Calculations on In on the Zn site (site 1 of 2) in 4H-ZnS (6.25% In) with PBEsol (remark: doubtful: the moment doesn't fit the electron count, so bands are partly filled on this k-mesh) yield a total spin magnetic moment of the cell of 0.669 Bohr magnetons and a maximum atom-resolved spin moment of 0.166 Bohr magnetons.

With PBE, we obtain for Al on the Si site (site 3 of 4) in SiO2 (space group P1) (1 in 16) a total spin magnetic moment of the cell of 1 Bohr magnetons and a maximum atom-resolved spin moment of 0.267 Bohr magnetons.

With LDA, we obtain for a neutral Ga vacancy in ordered Ga0.75Al0.25N (space group P-43m) (32-atom cell) a total spin magnetic moment of the cell of 3 Bohr magnetons and a maximum atom-resolved spin moment of 0.225 Bohr magnetons.

With r2SCAN, we obtain for Ga on the Ge site (site 2 of 3) in ordered Ge1.5Si1.5N4 (space group Pm) (1 in 6) (remark: doubtful: the moment doesn't fit the electron count, so bands are partly filled on this k-mesh) a total spin magnetic moment of the cell of 0.751 Bohr magnetons and a maximum atom-resolved spin moment of 0.294 Bohr magnetons.

With PBE, we obtain for a neutral V-on-Si antisite (site 1 of 2) in InSi2VO8 (space group I-4m2) (36-atom cell) a total spin magnetic moment of the cell of 1 Bohr magnetons and a maximum atom-resolved spin moment of 0.440 Bohr magnetons.

Calculations on a neutral Mg vacancy (site 1 of 3) in MgZnO2 (space group P3m1) (48-atom cell) with PBEsol (remark: doubtful: the moment doesn't fit the electron count, so bands are partly filled on this k-mesh) yield a total spin magnetic moment of the cell of 1.706 Bohr magnetons and a maximum atom-resolved spin moment of 0.219 Bohr magnetons.

Calculations on Sc on the Ti site in ordered Hf0.5Ti0.5O2 (space group Pmn21) (1 in 4) with PBE yield a total spin magnetic moment of the cell of 0.998 Bohr magnetons and a maximum atom-resolved spin moment of 0.117 Bohr magnetons.

With PBEsol, we obtain for P on the S site (next to 3 Cd and 1 Mg) in MgCd2S2Se (space group Cm) (under -2.4% of biaxial strain in the (11-20) plane (on the ordered crystal's own axes), 1 in 8) (remark: doubtful: the moment doesn't fit the electron count, so bands are partly filled on this k-mesh) a total spin magnetic moment of the cell of 0.717 Bohr magnetons and a maximum atom-resolved spin moment of 0.151 Bohr magnetons.

Calculations on a neutral P vacancy (site 5 of 8) in In2GaAlP4 (space group Cm) (32-atom cell) with PBEsol (remark: doubtful) yield a total spin magnetic moment of the cell of 0.314 Bohr magnetons and a maximum atom-resolved spin moment of 0.026 Bohr magnetons.

Calculations on Si on the Al site in InGaAlAs3 (space group P3m1) (25% Si) with r2SCAN (remark: doubtful: the moment doesn't fit the electron count, so bands are partly filled on this k-mesh) yield a total spin magnetic moment of the cell of 0.539 Bohr magnetons and a maximum atom-resolved spin moment of 0.077 Bohr magnetons.

With PBEsol, we obtain for a neutral Zn vacancy (next to 3 S and 1 Se) in MgZn3S3Se (space group R3m) (32-atom cell) (remark: doubtful) a total spin magnetic moment of the cell of 0.143 Bohr magnetons and a maximum atom-resolved spin moment of 0.033 Bohr magnetons.

With PBEsol, we obtain for In substituting for Pd in PdNi (space group R-3m) (6.25% In) (remark: doubtful) a total spin magnetic moment of the cell of 14.69 Bohr magnetons.

Calculations on P on the Se site in K2SeS2 (space group Cc) (1 in 6) with r2SCAN yield a total spin magnetic moment of the cell of 1 Bohr magnetons and a maximum atom-resolved spin moment of 0.211 Bohr magnetons.

With LDA, we obtain for Pb on the Al site in KAlSeTe (space group Fmmm) (1 in 8) (remark: doubtful) a total spin magnetic moment of the cell of 0.072 Bohr magnetons and a maximum atom-resolved spin moment of 0.015 Bohr magnetons.

Calculations on neutral interstitial Ga in ordered Ga0.5Al0.5N (space group Cm) (48-atom cell) with r2SCAN+D3(BJ)-ATM yield a total spin magnetic moment of the cell of 1 Bohr magnetons and a maximum atom-resolved spin moment of 0.073 Bohr magnetons.

With PBE, we obtain for neutral Cd on the Sc site in ScCdAlO4 (space group R3m) (28-atom cell) a total spin magnetic moment of the cell of 1 Bohr magnetons and a maximum atom-resolved spin moment of 0.150 Bohr magnetons.